Simulation summary

Calculations on Pb<sub>5</sub>SnSe<sub>3</sub>S<sub>3</sub> (P4/mmm) with LDA yield a Voigt–Reuss–Hill shear modulus of 34.56 GPa, a Young's modulus (Voigt–Reuss–Hill average) of 87.44 GPa, a single-crystal elastic constant C11 of 106.4 GPa, a single-crystal elastic constant C12 of 66.26 GPa, a single-crystal elastic constant C13 of 13.73 GPa and a single-crystal elastic constant C33 of 158.5 GPa. Calculations on Zr<sub>15</sub>Ru (Pm-3m) with r²SCAN yield a theoretical band gap E<sub>g</sub> of 0.0 eV. Calculations on C<sub>10</sub>H<sub>8</sub>N<sub>6</sub> (P2<sub>1</sub>) (at 1 GPa) with LDA (remark: doubtful) yield an effective mass of electrons of 4.34 m_e. Calculations on monoclinic Ga<sub>2</sub>S<sub>3</sub> (Cc) (+3.6% biaxial strain in the (001) plane) with PBEsol yield an effective mass of electrons of 0.25 m_e. With r²SCAN, we obtain for LiAs3O8 (C2/m) (-1.5% biaxial strain in the (001) plane) an effective mass of electrons of 0.54 m_e. Calculations on UPd₂Si₂ (#139) (+1.2% biaxial strain in the (001) plane) with HSE06 yield a density of electronic states g(E) within roughly 0.4 eV on either side of the Fermi level of 0.581 states/eV per atom. With LDA, we obtain for Ti<sub>6</sub>RuTeSe (P-6) a density of electronic states g(E) within roughly 0.2 eV on either side of the Fermi level of 1.066 states/eV per atom. Calculations on Ta<sub>2</sub>PtSi<sub>2</sub> (Immm) with PBEsol yield a lowest Γ-point phonon frequency excluding acoustic modes (imaginary reported as negative) of 81.87 cm⁻¹. With r²SCAN, we obtain for Rb2KCu3P2 (R-3m) a strong optical absorption onset E<sub>onset</sub> at 10 μm⁻¹ of 2.062 eV, a power reflection coefficient at 589 nm of 34.79 %, a n at 589 nm of 3.751, an extinction coefficient k at 589 nm of 0.659, a n at 193 nm of 1.413 and an extinction coefficient k at 193 nm of 1.487. With LDA, we obtain for C<sub>26</sub>H<sub>8</sub>F<sub>4</sub>N<sub>4</sub>S<sub>2</sub> (P2<sub>1</sub>/c) (remark: doubtful: the gap is so narrow that the bands may be inverted) an orientationally averaged effective hole mass (harmonic average) of 4.474 m_e. Calculations on Cs<sub>4</sub>Na<sub>2</sub>SbP (P-6m2) with r²SCAN yield a ΔE<sub>f</sub> of -0.4 eV per atom. With WC, we obtain for Ru<sub>4</sub>NiCu<sub>3</sub>Al<sub>8</sub> (Amm2) (+1% biaxial strain in the (010) plane) a theoretical band gap E<sub>g</sub> of 0.0 eV.